Computed values

At the r2SCAN+rVV10 with HSE06 band edges level, a ZnSnSb₂(100) [I4̄2d]/CaO₂(001) [I4/mmm] junction shows a valence band lineup (ZnSnSb₂ measured from CaO₂) of 0.99 eV and a conduction band lineup (ZnSnSb₂ measured from CaO₂) of -3.76 eV.
At the r2SCAN+rVV10 with HSE06 band edges level, a MgV₂O₆(101̄) [C2/m]/La₂SiO₅(010) [P2₁/c] junction shows a valence band lineup (MgV₂O₆ measured from La₂SiO₅) of -0.59 eV and a conduction band lineup (MgV₂O₆ measured from La₂SiO₅) of -2.85 eV.